{"compound": "low quartz (O2Si)", "system": "P–vacancy defect pair (P_Si–V_Si), charge 0, spin 1/2, about C1 symmetry, nucleus: O with 1 O at 1.33 Å and 1 Si at 1.69 Å, part of the defect, 1.33 Å from the atom with the most spin", "method": "DD-PBE0 on HSE06 geometries", "¹⁷O hyperfine coupling (A_xx + A_yy + A_zz)/3 [MHz]": -33.3, "oxygen-17 anisotropic hyperfine constant b, defined by A∥ = a + 2b [MHz]": -45.4, "electric quadrupole interaction constant eQV_zz/h of O-17 [MHz]": -13.6, "Voronoi atomic spin population ρ [electrons]": 0.226}
{"compound": "HfO2", "space_group": "Pca21", "system": "vacancy of Hf next to a vacancy of O, charge -3, spin 1/2, on the O site with 3 Hf at a mean 2.10 Å, about C1 symmetry, nucleus: O with 3 Hf at 2.05 to 2.16 Å, 2.11 Å from the atom with the most spin", "method": "HSE06 hybrid DFT", "remark": "the electron may be partly the host's own", "¹⁷O hyperfine coupling (A_xx + A_yy + A_zz)/3 [MHz]": -9.12, "oxygen-17 anisotropic hyperfine constant b, defined by A∥ = a + 2b [MHz]": -1.46, "electric quadrupole interaction constant eQV_zz/h of O-17 [MHz]": 2.32, "EFG asymmetry parameter η": 0.72, "Voronoi atomic spin population ρ [electrons]": 0.037, "s-projected spin magnetization within the atom's PAW sphere [electrons]": 0.001}
{"compound": "α-Al2O3", "space_group": "R-3c", "system": "O–O defect pair (O_i–O_i), charge -1, spin 1/2, about C1 symmetry, nucleus: O with 4 Al at 1.83 to 1.99 Å, 2.29 Å from the atom with the most spin", "method": "DD-PBE0 on HSE06 geometries", "remark": "this charge is never the stable one", "¹⁷O hyperfine coupling (A_xx + A_yy + A_zz)/3 [MHz]": -10.2, "oxygen-17 anisotropic hyperfine constant b, defined by A∥ = a + 2b [MHz]": -3.20, "electric quadrupole interaction constant eQV_zz/h of O-17 [MHz]": 2.49, "Voronoi atomic spin population ρ [electrons]": 0.016}
{"compound": "GaInO4Zn", "space_group": "P2/m", "system": "N in an interstitial position (N_i), Ga and Zn ordered in rows, charge +1, spin 1, about Cs symmetry, nucleus: O with 1 Zn at 2.00 Å and 3 In at 2.14 to 2.17 Å, 2.84 Å from the atom with the most spin, mean of 2 alike", "method": "r2SCAN on HSE06 geometries", "remark": "this charge is never the stable one; in a test radical the isotropic part was over 25% off the all-electron value", "¹⁷O hyperfine coupling (A_xx + A_yy + A_zz)/3 [MHz]": -4.28, "oxygen-17 anisotropic hyperfine constant b, defined by A∥ = a + 2b [MHz]": -2.26}
{"compound": "OZn", "system": "Li–vacancy defect pair (Li_Zn–V_Zn), charge -2, spin 1/2, about C1 symmetry, nucleus: O with 2 Zn at 1.97 Å and 1 Li at 1.98 Å, with the most spin", "method": "PBEsol on HSE06 geometries", "¹⁷O hyperfine coupling (A_xx + A_yy + A_zz)/3 [MHz]": -21.3, "oxygen-17 anisotropic hyperfine constant b, defined by A∥ = a + 2b [MHz]": -81.2, "electric quadrupole interaction constant eQV_zz/h of O-17 [MHz]": -6.93, "Voronoi atomic spin population ρ [electrons]": 0.569}
{"compound": "bixbyite In2O3", "space_group": "Ia-3", "system": "interstitial O next to interstitial O, charge +1, spin 1/2, about C1 symmetry, nucleus: O with 1 O at 1.33 Å and 2 In at 2.23 to 2.28 Å, 1.33 Å from the atom with the most spin", "method": "PBEsol on HSE06 geometries", "¹⁷O hyperfine coupling (A_xx + A_yy + A_zz)/3 [MHz]": -12.2, "oxygen-17 anisotropic hyperfine constant b, defined by A∥ = a + 2b [MHz]": -50.9, "electric quadrupole interaction constant eQV_zz/h of O-17 [MHz]": -14.1, "Voronoi atomic spin population ρ [electrons]": 0.299}